Formula  Symmetry  Case  Functional  Remark  Result
CaNi$_2$Ge$_2$  I4/mmm  -  TM  -  volume 16.0 Å³/atom
Ta$_2$NbSi$_2$  P4/mbm  -  r²SCAN+SOC  -  energy of formation -0.62 eV/atom
InAl$_5$As$_3$Bi$_3$  P3m1  -  revM11  -  calculated band gap 4.10 eV
In$_3$Al$_4$P$_4$As$_3$  R3m  -  mBEEF  -  energy of formation -0.50 eV/atom
YMoN$_3$  Cmcm  -  DFT-HSE06  -  calculated smallest direct gap 1.886 eV
SrAl2S4  I422  -1.6% biaxial strain in the (110) plane  DFT-PBEsol  without LO-TO splitting  top optical phonon 518 cm-1
ZnGa$_2$SiAsP$_3$  Cm  -  DFT-HSE06  -  mean distance from As to its 4 nearest neighbours 2.420 Å; mean distance from P to its 4 nearest neighbours 2.348 Å
Sr$_2$PbO$_4$  Cmce  on the lattice of Sr2SnO4  HSE06+BSE  -  binding energy of the lowest direct exciton 0.520 eV